{"formula": "Ta5Cr4Al", "sg": "P4/mmm", "xc": "r²SCAN", "plasma frequency [eV]": 3.23, "v_F,rms [×10⁵ m/s]": 3.46, "figure of merit ρ_0λ [×10⁻¹⁶ Ω m²]": 18.0, "smallest intraband plasma frequency [eV]": 1.16, "largest intraband plasma frequency [eV]": 3.86, "electrical resistivity times electron mean free path (ρ·λ) for transport along the best axis [×10⁻¹⁶ Ω m²]": 12.7}
{"formula": "CoRuO4", "sg": "P21/c", "xc": "r2SCAN+U", "Co–O nearest-neighbor distance [Å]": 1.90, "Ru–O nearest-neighbor distance [Å]": 1.91}
{"formula": "AsCu3S4", "sg": "I-42m", "xc": "r²SCAN", "number of electrons in occupied 3d states per Cu atom": 9.7, "occupied Cu 3d band center relative to the Fermi level [eV]": -2.42, "number of electrons in occupied 4s states per As atom": 1.6, "occupied As 4s band center relative to the Fermi level [eV]": -13.36, "number of electrons in occupied 4p states per As atom": 2.7, "number of electrons in occupied 3p states per S atom": 4.7}
{"formula": "Br3CrFr", "sg": "C2/m", "xc": "r2SCAN+U+rVV10", "mean atoms-in-molecules (AIM) charge on Fr [e]": 0.87, "mean atoms-in-molecules (AIM) charge on Cr [e]": 1.27, "mean atoms-in-molecules (AIM) charge on Br [e]": -0.71}